{"compound": "RuPtInSb", "space_group": "Cm, No. 8", "system": "-1.2% isotropic strain within the (001) plane", "method": "DFT-r2SCAN", "d_max from In to its first coordination shell [Å]": 2.745, "lattice strain Δd/d0 of the (001) planes [%]": 0.965}
{"compound": "orthorhombic indium monosulfide", "space_group": "Pnnm, No. 58", "system": "at 3 gigapascals", "method": "DFT-PBEsol", "d_max from In to its first coordination shell [Å]": 2.732, "relative change in volume ΔV/V0 [%]": -7.997}
{"compound": "In3GaPAs3", "space_group": "Pm", "system": "+2.4% biaxial strain in the (100) plane", "method": "DFT-PBEsol", "d_max from In to its first coordination shell [Å]": 2.666, "lattice strain Δd/d0 of the (100) planes [%]": -2.683}
{"compound": "Sc₄InN₅", "space_group": "C2/m, No. 12", "system": "uniaxial strain ε = -0.5% along [010]", "method": "DFT-PBEsol", "d_max from In to its first coordination shell [Å]": 2.317, "average Poisson strain [%]": 0.104}
{"compound": "In4Ga4SSe7", "space_group": "Pm", "system": "-2.4% uniaxial strain along [010]", "method": "r2SCAN+D3(BJ)", "d_max from In to its first coordination shell [Å]": 2.616, "average Poisson strain [%]": 0.590}
{"compound": "InGa₃Al₂N₆", "space_group": "Cm, No. 8", "system": "+0.5% isotropic strain within the (001) plane", "method": "DFT-PBE", "d_max from In to its first coordination shell [Å]": 2.158, "lattice strain Δd/d0 of the (001) planes [%]": -0.366}
{"compound": "CuIn₂Al₃O₈", "space_group": "Cm, No. 8", "system": "-0.8% isotropic strain within the (001) plane", "method": "DFT-PBE", "d_max from In to its first coordination shell [Å]": 2.330, "lattice strain Δd/d0 of the (001) planes [%]": 0.868}
{"compound": "InAl2As2Sb", "space_group": "Imm2", "method": "DFT-r2SCAN", "d_max from In to its first coordination shell [Å]": 2.768}
{"compound": "InGaAlN3", "space_group": "Cmc21", "system": "+1.5% biaxial strain in the (010) plane", "method": "DFT-PBEsol", "d_max from In to its first coordination shell [Å]": 2.174, "lattice strain Δd/d0 of the (010) planes [%]": -1.067}
{"compound": "In3GaN4", "space_group": "Pm", "system": "+0.8% uniaxial strain along [010]", "method": "DFT-PBEsol", "d_max from In to its first coordination shell [Å]": 2.200, "average Poisson strain [%]": -0.244}
{"compound": "Cu₃In₂AlO₆", "space_group": "C2/m, No. 12", "system": "uniaxial strain ε = +1.5% along [001]", "method": "DFT-PBE", "d_max from In to its first coordination shell [Å]": 2.217, "average Poisson strain [%]": -0.625}
{"compound": "In₂PbP₂", "space_group": "Cmcm, No. 63", "system": "uniaxial strain ε = +1.6% along [100]", "method": "DFT-PBEsol", "d_max from In to its first coordination shell [Å]": 3.277, "average Poisson strain [%]": -0.268}
{"compound": "NiAl2In", "space_group": "P2/m", "system": "-2.4% biaxial strain in the (001) plane", "method": "DFT-PBE", "d_max from In to its first coordination shell [Å]": 2.983, "lattice strain Δd/d0 of the (001) planes [%]": 1.923}
{"compound": "Ag₂In₂Si", "space_group": "Cm, No. 8", "system": "at 8 gigapascals", "method": "DFT-PBEsol", "d_max from In to its first coordination shell [Å]": 3.066, "relative change in volume ΔV/V0 [%]": -9.316}
{"compound": "ScCu2InO4", "space_group": "C2/m", "system": "+3% biaxial strain in the (010) plane", "method": "DFT-r2SCAN", "d_max from In to its first coordination shell [Å]": 2.264, "lattice strain Δd/d0 of the (010) planes [%]": -2.385}
{"compound": "In₂GaAl₄P₇", "space_group": "Imm2, No. 44", "system": "+0.5% isotropic strain within the (001) plane", "method": "DFT-PBE", "d_max from In to its first coordination shell [Å]": 2.568, "lattice strain Δd/d0 of the (001) planes [%]": -0.489}
{"compound": "In2Si2O7", "space_group": "C2/m", "system": "+0.75% biaxial strain in the (100) plane", "method": "DFT-PBE", "d_max from In to its first coordination shell [Å]": 2.284, "lattice strain Δd/d0 of the (100) planes [%]": -0.649}
{"compound": "Ba2In2O5", "space_group": "Ima2", "system": "-1% uniaxial strain along [100]", "method": "DFT-PBEsol", "d_max from In to its first coordination shell [Å]": 2.283, "average Poisson strain [%]": 0.391}
{"compound": "Cu₃Ni₃In₂Sb₂", "space_group": "Pmm2, No. 25", "method": "DFT-PBEsol", "d_max from In to its first coordination shell [Å]": 2.900}
{"compound": "monoclinic indium germanate", "system": "uniaxial strain ε = +0.5% along [001]", "method": "DFT-PBEsol", "d_max from In to its first coordination shell [Å]": 2.214, "average Poisson strain [%]": -0.171}
{"compound": "In₂Ga₃AlSb₆", "space_group": "Pmm2, No. 25", "system": "-2.4% isotropic strain within the (100) plane", "method": "DFT-PBEsol", "d_max from In to its first coordination shell [Å]": 2.773, "lattice strain Δd/d0 of the (100) planes [%]": 1.985}
{"compound": "In₂GaP₃", "space_group": "Imm2, No. 44", "method": "DFT-PBEsol", "d_max from In to its first coordination shell [Å]": 2.542}
{"compound": "InNbO4", "space_group": "Cmmm", "system": "+1.2% biaxial strain in the (010) plane", "method": "DFT-PBEsol", "d_max from In to its first coordination shell [Å]": 2.212, "lattice strain Δd/d0 of the (010) planes [%]": -0.675}
{"compound": "In8P7As", "space_group": "Fmm2", "method": "DFT-PBEsol", "d_max from In to its first coordination shell [Å]": 2.620}
{"compound": "In₂GaP₂As", "space_group": "Imm2, No. 44", "system": "+1.5% isotropic strain within the (001) plane", "method": "DFT-PBE", "d_max from In to its first coordination shell [Å]": 2.650, "lattice strain Δd/d0 of the (001) planes [%]": -1.477}
{"compound": "In2AlGaAs4", "space_group": "Pm", "system": "+1.5% biaxial strain in the (010) plane", "method": "DFT-PBE", "d_max from In to its first coordination shell [Å]": 2.698, "lattice strain Δd/d0 of the (010) planes [%]": -0.919}
{"compound": "In₂GaAlO₆", "space_group": "Cm, No. 8", "system": "-1% isotropic strain within the (001) plane", "method": "DFT-PBEsol", "d_max from In to its first coordination shell [Å]": 2.486, "lattice strain Δd/d0 of the (001) planes [%]": 0.545}
{"compound": "In₅Ga₃Te₈", "space_group": "C2, No. 5", "system": "-0.8% isotropic strain within the (100) plane", "method": "DFT-PBEsol", "d_max from In to its first coordination shell [Å]": 3.228, "lattice strain Δd/d0 of the (100) planes [%]": 0.384}
{"compound": "In₃SbS₂Se₄", "space_group": "Cm, No. 8", "system": "uniaxial strain ε = +1% along [100]", "method": "PBE+D3(BJ)", "d_max from In to its first coordination shell [Å]": 3.014, "average Poisson strain [%]": -0.261}
{"compound": "La₂ScInO₆", "space_group": "P2₁/c, No. 14", "system": "+2.4% isotropic strain within the (001) plane", "method": "DFT-PBEsol", "d_max from In to its first coordination shell [Å]": 2.233, "lattice strain Δd/d0 of the (001) planes [%]": -2.146}
{"compound": "In₃P₂As", "space_group": "Cc, No. 9", "system": "uniaxial strain ε = +0.5% along [001]", "method": "DFT-PBEsol", "d_max from In to its first coordination shell [Å]": 2.628, "average Poisson strain [%]": -0.141}
{"compound": "In3Al2As5", "space_group": "Cm", "system": "+0.75% biaxial strain in the (001) plane", "method": "DFT-r2SCAN", "d_max from In to its first coordination shell [Å]": 2.660, "lattice strain Δd/d0 of the (001) planes [%]": -0.628}